First-principles data

InGaZnO₄ in a low-density amorphous state at 4.75 g/cm³, O vacancy (charge +1; the missing O was bonded to 2 In and 1 Ga; nearest metals In at 1.6 Å, Ga at 1.9 Å, Zn at 2.5 Å, In at 2.8 Å and Ga at 3.0 Å); LAK on r2SCAN geometries (remark: not checked against measurements; a learned potential made the glass; this form is never the stable one in HSE06); standard deviation of the whole ESR pattern from In, Ga and H hyperfine splittings 188.4 mT; standard deviation of the whole ESR pattern from In, Ga and H hyperfine splittings (without the nucleus that adds most) 17.7 mT; participation ratio of the spin (as a share of a cell of about 170 atoms) 0.055
Hf₀.₅Zr₀.₅O₂:(Nb,N) in the polar Pca2₁ phase, 12.5% cation-site Nb and 6.25% anion-site N, stress-free, one quasi-random Hf14Zr14Nb4O60N4 cell, single domain, axis 1 the long one and 3 along the polarization as counted from fluorite; r2SCAN (remark: not checked against measurements); piezoelectric constant d33 -0.9 pm/V; piezoelectric constant d31 -5.6 pm/V; piezoelectric constant d32 -2.6 pm/V; piezoelectric constant d15 -5.2 pm/V; piezoelectric constant d24 8.8 pm/V; piezoelectric constant d33,f of a clamped film (along c) -3.20 pm/V